Calculated properties

We ran r2SCAN+rVV10 on a sheet of B<sub>2</sub>O<sub>3</sub> in R-3c (thickness of 2 layers) and found that its energy of cleavage is 0.34 J m-2. When Li<sub>Au</sub> in AuLa in Cmcm ((001)-oriented, in-plane biaxial strain of -0.5%, 1 of 12 sites doped) is calculated with vdW-DF (remark: doubtful: it includes the strain energy of another functional's geometry), the substitution energy is 1.86 eV. We ran GGA-PBEsol on LiBiTi2O6 in R3 and found that its lattice parameter a is 5.361 angstrom, its c lattice constant is 13.59 angstrom, its calculated density is 6.002 g cm⁻³, its mean nearest-neighbor separation is 1.935 angstrom and its average distance between Ti and its 3 nearest neighbours is 1.858 angstrom. When a sheet of SSeSn in P2<sub>1</sub>/m (thickness of 2 layers) is calculated with DFT-LDA, the theoretical E<sub>g</sub> (direct) is 0.803 eV.